First-principles data

Mn2Ga5 (space group P4/mbm), (100) surface, 8.7 Å film / r2SCAN+rVV10 / work function: 4.21 eV
Y3C (space group R-3m), (11-20) surface, 3.5 Å film / r2SCAN+SOC / work function: 2.51 eV
Mo$_{4}$Ta$_{5}$ (space group I4/mmm), (110) face, 13.6 Å thick film / HSE06 / work function: 4.84 eV
ScMg$_{5}$Ca$_{4}$ (space group P4/mmm), (110) face, 8.0 Å thick film / PBEsol / work function: 3.20 eV